{"formula": "orthorhombic CH3I", "sg": "Pnma, No. 62", "xc": "HSE06", "computed VBM–CBM gap [eV]": 4.5}
{"formula": "tetragonal CaCu2Y2", "sg": "P4/mbm, No. 127", "xc": "r2SCAN", "abs. cross section per particle volume (small sphere in water, 400–700 nm) [μm²/μm³]": 36, "abs. cross section per particle volume (small sphere in water, 700–1350 nm) [μm²/μm³]": 5.6}
{"formula": "tetragonal Ag5F8Lu", "sg": "I-4, No. 82", "xc": "r²SCAN shifted to the HSE06 gap", "refractive index perpendicular to the c axis at 589 nm": 1.85, "real part of the refractive index for E ∥ c at 589 nm": 1.84}
{"formula": "Pd2Zn13", "sg": "C2/m", "xc": "r2SCAN", "worst-axis resistivity scaling figure of merit ρ0 × λ [×10⁻¹⁶ Ω m²]": 21.3}